Simulation summary

Within r2SCAN + SOC, ZrPtGa (P-62m) (remark: not checked against measurements; the phonons aren't converged; the lattice has imaginary phonons at 295 K in one or more functionals) is found to have a (ρ₀λ)_a, constant mean free path of 508 ×10⁻¹⁶ Ω m², a resistivity–mean free path product for transport along c, constant-λ approximation of 9.64 ×10⁻¹⁶ Ω m² and a ρλ averaged over directions at constant λ of 27.9 ×10⁻¹⁶ Ω m². CdPt$_2$Ca$_2$ (No. 71) was studied in RPBE (remark: not checked against measurements), where its (ρ₀λ)_a, constant mean free path equals 12.3 ×10⁻¹⁶ Ω m², its ρ₀λ product along b (constant mean free path approximation) equals 14.1 ×10⁻¹⁶ Ω m², its resistivity–mean free path product for transport along c, constant-λ approximation equals 21.9 ×10⁻¹⁶ Ω m² and its ρλ averaged over directions at constant λ equals 15.2 ×10⁻¹⁶ Ω m².